Computed values

α-cristobalite SiO₂(101) slab bearing 4.9 single silanols (≡Si-OH) per square nanometer of surface, band of the Si-O stretch of O bonded to La and Si (one mode per cell) at the reacting site after the step La-O-H* + HfCl4 → La-O-HfCl3* + HCl (earlier: LaCp3 binds at O-H and loses Cp as CpH, then H2O replaces the grafted group's Cp with OH, releasing CpH (twice)), 1.6 nm² cell
functional: rev-vdW-DF2
remark: not checked against measurements; the product may have lower forms
infrared intensity (per cell, field normal to the surface): 19 km/mol